{"compound": "diffusion of the interstitial H along the Σ5 (310)[001] symmetric tilt grain boundary in fluorite NiSi2", "method": "RPBE", "remark": "not checked against measurements", "point-defect segregation energy from bulk NiSi2 (negative if exothermic) [eV]": -1.08}